Computed values

second transition state in the aqueous cleavage of the Si-O bond of SiF3-OSO2OH (a cluster model of SiO2 in sulfuric acid) by water (helped by H3PO4), 3 further explicit waters, etchant at 1 mol/L, associative path; at this point: Si-O forms by B3LYP-D4/C-PCM -> Si–O distance to the leaving group 1.706 angstrom, modulus of the imaginary frequency ω$_i$ 50 cm-1, forming Si–O bond distance 3.249 angstrom, attack angle relative to the bond to the leaving group 83 degrees
transition state of the gas-phase silylation Rh(C2H4)2(acac) + Si2H6 → Rh(C2H4)2(SiH3) + SiH3OC(CH3)(CHC(CH3)(O)), singlet path, step 2 of 2; acac: acetylacetonate by ωB97X-D3(BJ) -> separation of the silicon and oxygen atoms between which the reaction forms a bond 1.81 angstrom, Mayer bond order (MBO) of the Si–O bond created during the reaction 0.66
first transition state in the aqueous cleavage of the Si-O bond of Si(OH)F2-OH by H3PO4, 3 further explicit waters, etchant at 1 mol/L, associative path; at this point: Si-O forms by B3LYP-D4/C-PCM -> Si–O distance to the leaving group 1.614 angstrom, modulus of the imaginary frequency ω$_i$ 138 cm-1, forming Si–O bond distance 2.262 angstrom, attack angle relative to the bond to the leaving group 86 degrees
second transition state in the aqueous cleavage of the Si-O bond of Si(OSiH3)2(CH3)-OSiH3 (a cluster model of a low-k organosilicate) by H3PO4, 3 further explicit waters, etchant at 1 mol/L, associative path; at this point: Si-O breaks and H transfer by B3LYP-D4/C-PCM -> Si–O distance to the leaving group 1.841 angstrom, modulus of the imaginary frequency ω$_i$ 170 cm-1
the reactant complex of the gas-phase reaction Si(CH3)3(OCH3) + Si(OH)(OSiH3)3 → Si(OH)(CH3)3 + Si(OCH3)(OSiH3)3, singlet; second reactant: a molecular model of a lone silanol; surface modeled: silica by ωB97X-D3(BJ) -> Si-O distance (shorter bond that the reaction breaks) 1.62 Å, Si-O Mayer bond order (shorter bond that the reaction breaks) 1.37, Si-O distance (longer bond that the reaction breaks) 1.68 Å, Si-O Mayer bond order (longer bond that the reaction breaks) 0.98, internuclear distance R(Si–O) for the shorter bond formed on going from reactants to products 3.52 angstrom, Si-O Mayer index, shorter of the reaction's new bonds 0.00
the intermediate in the aqueous cleavage of the Si-O bond of Si(OH)3-OH by F⁻ with NH4⁺, 3 further explicit waters, etchant at 1 mol/L, its parts already together, associative path; at this point: adduct by B3LYP-D4/C-PCM -> Si–O distance to the leaving group 1.742 angstrom, interatomic distance between Si and F in the new bond 1.764 angstrom, angle between the newly formed bond and the leaving-group bond 178 degrees
Si(OH)$_3$-OPO(OH)$_2$(aq), initial state, bond at the dash not yet attacked by B3LYP-D4/C-PCM -> Si–O distance to the leaving group 1.662 angstrom
the third intermediate in the aqueous cleavage of the Si-O bond of SiF3-OSi(CH3)3 (a cluster model of a silylated oxide or low-k film) by H3PO4, 3 further explicit waters, etchant at 1 mol/L, associative path; at this point: adduct by B3LYP-D4/C-PCM -> Si–O distance to the leaving group 1.838 angstrom